compound	space group	functional	energy of formation [eV/atom]
Pt2PdSi	Imma	r2SCAN meta-GGA	-0.55